We ran RPBE on a single nickel adatom at an A-type step, with its square microfacet, on Os(0001) and found that its step-foot site energy referenced to the terrace is -0.931 eV.
When an O atom (bonded to 2 In and 1 Ga; 3.24 Å from the defect) at an O vacancy (charge +2; the missing O was bonded to 1 In and 2 Ga; nearest metals Ga at 2.1 Å, Ga at 2.2 Å, In at 2.3 Å, Ga at 3.2 Å and In at 3.5 Å) in amorphous InGaO_x (In/Ga = 2/1) is calculated with DFT (r2SCAN) (remark: not checked against measurements; a learned potential made the glass; without the cell's charged background, about 0.2 eV higher per unit of positive charge; with the core hole its sign may differ), the initial-state O 1s core-level binding energy shift relative to the O average in the defect-free film is 0.09 eV and the O 1s binding energy shift without final-state effects, relative to the same atom in the absence of the defect is -0.09 eV.